Calculated properties

Within transition-state theory on rev-vdW-DF2//r2SCAN+rVV10, the reaction Ru(tmm)(CO)3 → Ru(tmm)(CO)2* + CO* (Ru(tmm)(CO)3 = tricarbonyl(trimethylenemethane)ruthenium) at a full inhibitor layer of benzaldehyde (bound by benzaldehyde → C7H5O* + ½ H2; 2.5 per nm²) on clean Ru(0001) surface (A = 1.57 nm², P = 10 Pa) (remark: not checked against measurements; from a constrained structure, not a true saddle; other bonds change too; the inhibitors move aside, over an unknown barrier; the top may be a constrained point on the way into the layer; with estimated vibrations) is found to have a decadic logarithm of the rate coefficient in s⁻¹ for reaction out of the adsorbed state at 250 °C of -11.9.
HF* → F* + H* on F-precovered Mo(110) (7.1 F atoms/nm²) (in-plane cell area 1.12 nm²) was studied in harmonic transition-state theory on r2SCAN+rVV10//rev-vdW-DF2 (remark: the same calculation in rev-vdW-DF2 missed its lab check on clean surfaces' barriers; the layer rearranges into a higher form than its reference, and a lower one may exist), where its log₁₀(k_−1/s⁻¹), reverse step, per site with θ = 1 for each reacting adsorbate, T = 300 °C equals -2.2.
Within HSE06-D3(BJ)//r2SCAN+rVV10, the reaction O-Hf(C5H5)(NMe2)2* + NH3 → O-Hf(C5H5)(NH2)(NMe2)* + HNMe2 (co-reactant's ligand exchange; following O-H* + HfCp(NMe2)3 → O-Hf(C5H5)(NMe2)2* + HNMe2; the grafted Hf is bonded to one O of the surface) on SiO2(101) surface (α-cristobalite) bearing 4.9 OH/nm² as single silanols (A = 1.63 nm² per surface cell) (remark: not checked against measurements) is found to have an E_ads of the unreacted molecule (negative = bound) of -0.73 eV and a reaction energy for the lowest-energy site found, between separated reactants and separated products of -0.07 eV.
An In atom (bonded to 5 O; to 6 O without the defect; 2.45 Å from the defect) at an O vacancy (charge 0; the missing O was bonded to 3 In and 1 Ga; nearest metals In at 1.9 Å, In at 2.0 Å, In at 2.5 Å, Ga at 2.5 Å and Ga at 2.9 Å) in glassy InGaZnO4 was studied in DFT-r2SCAN (remark: not checked against measurements; a learned potential made the glass; with the core hole its sign may differ), where its initial-state chemical shift of the In 1s binding energy from its mean in the defect-free film equals -0.24 eV and its initial-state ΔBE(In 1s) vs. the same atom without the defect equals -0.03 eV.
H on O's site in monoclinic HfO2 in P21/c (threefold O site, charge +1) was studied in DFT-r2SCAN, where its off-centre shift of hydrogen relative to the lattice site equals 0.06 Å.
The reaction O-H* + Zr(NMe2)4 → O-Zr(NMe2)3* + HNMe2 (first ligand exchange) on hydroxylated ZrO2 (monoclinic) (-111), 4.5 bridging OH/nm^2 (A = 1.33 nm² per surface cell) was studied in rev-vdW-DF2//r2SCAN+rVV10 (remark: r2SCAN+rVV10 missed its lab check on barriers; a higher saddle may lie on the way; a lower path may exist), where its activation barrier relative to the adsorbed state equals 0.39 eV, its transition state energy with respect to the isolated reactants equals -2.05 eV, its reverse barrier from the adsorbed products equals 0.74 eV and its ΔE‡_overall, largest rise from any state to a subsequent one, desorption step included equals 0.59 eV.
the Σ37 (743)[-111] symmetric tilt grain boundary in diamond-cubic Si was studied in DFT-PBEsol (remark: not checked against measurements; may depend on the cell's size), where its excess energy of the grain boundary per unit area equals 0.754 J m⁻².
Within transition-state theory on optB88-vdW//r2SCAN+rVV10, the reaction Si-H* + RuO4 → Si-(RuO4·H)* on β-phase Si3N4 (0001) facet with areal densities [Si-H] = 6.0 nm⁻² and [NH] = 6.0 nm⁻² (A = 1.50 nm², P = 10 Pa) (remark: r2SCAN+rVV10 missed its lab check on sticking probabilities; an electron probably moves on adsorption) is found to have a lg(r_net / s⁻¹) per site, competing pathways excluded, T = 150 °C of 3.6, a lg(r_net / s⁻¹) per site, competing pathways excluded, T = 250 °C of 3.1, a lg(r_net / s⁻¹) per site, competing pathways excluded, T = 350 °C of 2.8 and a lg(r_net / s⁻¹) per site, competing pathways excluded, T = 450 °C of 2.6.
free-standing Al2O3(100) (θ parent phase, C2/m, thickness of 6 cation layers) (indexed on a 11.8 × 2.9 × 5.6 Å cell, 2×1 cell, with 1 × (O added as a peroxide) on each face per 33 Å² cell) was studied in r2SCAN+rVV10 (remark: the same calculation in HSE06 missed its lab check; the k-mesh can miss a band edge), where its ionization energy (IE) from the bulk VBM to the mean vacuum level of the two faces equals 7.38 eV.